First-principles data

| Formula | Symmetry | Case | Theory | Remark | Result |
|---|---|---|---|---|---|
| Ge3 Mg2 O8 | #12 | magnesium self-interstitial | r²SCAN with HSE06 band edges | further charges may be stable | no. of unpaired e⁻ (charge +2) 0.00; no. of unpaired e⁻ (charge +1) 1 |
| La1.8Bi0.2Sn2O7 | Fd-3m | random alloy | r2SCAN | The cell didn't keep the structure that is given, since the atoms of one kind of site moved 0.08 Å together, so its values are those of a distorted form | average volume per atom 14.0 Å^3/atom |
| Cu4TiSe4 | I-42m | (112) surface, ending in Ti over 4 Se, from the bulk band edges | HSE06 | - | ionization energy 4.54 eV |
| Al3 O8 Pb2 Sm1 | #224 | oxygen vacancy defect, on the 8e position, fractional coordinates 0.14, 0.14, 0.14 | DD-RSH-CAM | The perfect crystal gains by a distortion that a defect or a carrier set off in another calculation, so it is probably unstable at 0 K, and these numbers are for the undistorted form; 4f levels left out | double acceptor level (-1/-2) above Ev 4.94 eV; double acceptor level (-1/-2) below Ec 0.32 eV |
| (10-14)-oriented Ba3 Lu4 O9 surface | #146 | BaO-terminated, with Lu beneath and, on the other side, Lu-terminated, with 2 O, BaO, Lu, O, O, Lu, BaO, 2 O, Lu and BaO beneath | r2SCAN | - | mean E_surf 1.21 J/m²; isotropic part of the mean tensile surface stress 0.8 N/m |
| Ba4 Nb2 O9 | #176 | - | r2SCAN | - | formation energy from the elements -3.15 eV/atom |
| K2HfH6 | P-62m | Sc on Hf's site | r²SCAN with HSE06 band edges | further charges may be stable | transition level (+1/-1) above Ev 2.30 eV; transition level (+1/-1) below Ec 2.58 eV |
| Cu1 Mg1 P1 | #62 | substitutional sulfur impurity at the phosphorus site | HSE06 | further charges may be stable | donor level (+1/0) above Ev 0.49 eV; donor level (+1/0) below Ec 0.00 eV |
| (100)-oriented Ca2 S4 Zr1 surface | #55 | S-terminated, with S and Ca beneath | r2SCAN | - | computed band gap at the surface 1.60 eV |
| LaCu0.125Al0.875O3 | R-3c | random alloy | r2SCAN | - | average volume per atom 11.0 Å^3/atom |
| diamond cubic Si | #227 | interstitial nickel, growth conditions giving the lowest defect formation energy | r²SCAN with HSE06 band edges | further charges may be stable | defect formation energy at mid-gap 1.91 eV |
| (100)-oriented As1 H4 N1 O2 surface | #14 | H-terminated, with NH2O beneath | r²SCAN+rVV10 | - | surface energy σ 0.24 J/m² |
| N3 Sc1 W1 | #11 | scandium vacancy defect | r²SCAN with HSE06 band edges | - | triple donor level (+3/+2) above Ev 1.28 eV; triple donor level (+3/+2) below Ec 1.30 eV |
| orthorhombic Sb2Se3 | Pnma | N on Se's site, site 4c at 0.24 0.25 0.23, in the growth that favours it most | r²SCAN+rVV10 with HSE06 band edges | The perfect crystal gains by a distortion that a defect or a carrier set off in another calculation, so it is probably unstable at 0 K, and these numbers are for the undistorted form | defect formation energy at mid-gap 3.02 eV |
| Au2(SeO3)2(SeO4) | Cmc21 | interstitial Au | r²SCAN+rVV10 with HSE06 band edges | further charges may be stable | double donor level (+2/+1) above Ev 0.61 eV; double donor level (+2/+1) below Ec 2.06 eV |
| rutile SnO2 | P42/mnm | (100) surface, ending in O over Sn | r2SCAN | - | mean tensile surface stress (τ11 + τ22)/2 1.9 N/m |